Calculated properties

Calculations on Cd4MgHgBe2Te8 (Imm2) (+1.2% shear strain between [001] and [010]) with r2SCAN yield a computed smallest direct gap of 1.260 eV.